Computed values

TiNbC2 in P-6m2 / DFT-PBEsol / bulk resistivity × MFP, basal plane 21.68 10⁻¹⁶ Ω m² / c-axis resistivity scaling figure of merit (ρ_0λ) 7.756 10⁻¹⁶ Ω m²